Simulation summary

r²SCAN gives monoclinic IrNi3Si4 in Pm a K_0 of 192 GPa.
r²SCAN+rVV10 predicts that the (20-3) surface plane of monoclinic YLa4Te7 in C2/m has a surface energy σ of 0.64 J/m2.
r²SCAN+rVV10 gives triclinic CrSb3C8N8H20F24 in P1 a heat of formation of -1.26 eV/atom.
r²SCAN predicts that the (001) surface plane of orthorhombic In3Sr7N2 in Cmmm has a surface energy σ of 0.62 J/m2.
r²SCAN+rVV10 gives trigonal InSiTe3 in P-31m an atomic volume of 31.4 A^3/atom.
r²SCAN predicts that the (112) surface plane of tetragonal Sn2PtRhSr in P4/nmm has a work function φ of 3.90 eV.
r²SCAN gives the (011) surface of NaLiAg2Ge2 in Imm2 (remark: on the LiGe side of (011), next to Ge and Li) a dissociative adsorption barrier of gas-phase H2 (r2SCAN) of 0.69 eV, an activation barrier E_a for H2(ads) dissociation calculated with the r2SCAN functional of 0.76 eV and a TS energy for H2 bond scission calculated with the r2SCAN meta-GGA of 0.69 eV.
r²SCAN, against HSE06's band edges predicts that Ni on In's site in wurtzite InP in P63mc has an acceptor level above the VBM of 0.58 eV and a deepest defect level measured from the nearest band edge of 0.58 eV.
r²SCAN predicts that ScCu4P2 in P42/mnm has a rigidity modulus of 62 GPa and a tensile modulus of 162 GPa.
r²SCAN gives rhombohedral Pt7NiCa8F48 in R-3 a K_0 of 20 GPa.
r²SCAN gives triclinic Mo7TiBa24O48 in P1 an atomic volume of 16.2 A^3/atom.
r²SCAN predicts that tetragonal Y2Ba3F12 in P4/mbm has a K_0 of 61 GPa.